underdense amorphous InGaZnO4 of density 5.24 g/cm³, O atom (bonded to 1 In, 1 Ga and 2 Zn at 1.96 to 2.17 Å), defect-free, quenched sample 7
functional: HSE06 on r2SCAN geometries
remark: such values missed their lab check; a learned potential made the glass
¹⁷O quadrupole coupling constant (C_Q): -1.46 MHz